Task: estimate the PBEsol's harmonic phonons, and in part a learned potential's expansion of a structure that it relaxed and DFT didn't result for ScAl₃N₄ (space group Pmn2₁).
Answer: zero-point renormalization of the band gap -406 meV, total band-gap renormalisation at 300 K including zero-point motion -500 meV and temperature coefficient of the band gap near 300 K -0.573 meV/K